Simulation summary

## orthorhombic CeNiSnH (Pnma)
r2SCAN meta-GGA results
Re(ε) at 633 nm: 3.1
ε″(633 nm): 17

## Sc3ZnN (Imma)
r2SCAN meta-GGA results
Re(ε) at 633 nm: 7.3
ε″(633 nm): 15

## hexagonal PdCu<sub>2</sub>Zn<sub>6</sub> (P-62m)
r2SCAN meta-GGA results
Re(ε) at 633 nm: -14
ε″(633 nm): 14

## hexagonal YZr<sub>2</sub>Cu<sub>6</sub> (P6/mmm)
r2SCAN meta-GGA results
Re(ε) at 633 nm: -16
ε″(633 nm): 16

## SrCa8Rh2 (C2/m)
r2SCAN meta-GGA results
Re(ε) at 633 nm: -5.3
ε″(633 nm): 6.9

## rhombohedral MgGaGe (R-3m)
r2SCAN meta-GGA results
Re(ε) at 633 nm: 5.8
ε″(633 nm): 29

## cubic Ca<sub>6</sub>Sb<sub>2</sub>ON (Fm-3m)
r2SCAN meta-GGA results
Re(ε) at 633 nm: 3.9
ε″(633 nm): 1.9

## orthorhombic NbV<sub>4</sub>W<sub>3</sub> (Pmmm)
r2SCAN meta-GGA results
Re(ε) at 633 nm: 2.7
ε″(633 nm): 25